| Compound | System | Functional | Remark | Gibbs free energy of the reactant complex relative to the separated reactants at 25 °C [kJ/mol] | ΔG of TS1 for Si-O bond formation at 25 °C with respect to the separate reactants [kJ/mol] | ΔG(INT) vs. separated reactants (adduct, 25 °C) [kJ/mol] | Free energy of the second transition state with respect to the isolated reactants, H–O bond making, Si–H bond breaking and O–Cl bond breaking, 25 °C [kJ/mol] | Gibbs free energy of the product complex relative to the separated reactants at 25 °C [kJ/mol] |
|---|---|---|---|---|---|---|---|---|
| Si–H bond oxidation in Si(OH)₃-H by aqueous ClO⁻ | 3 further explicit waters, etchant at 1 mol/L, multistep oxidation | ωB97M-V/SMD//B3LYP-D4 | this method missed its lab check | 10.2 | 33.3 | 30.1 | 72.5 | -422.3 |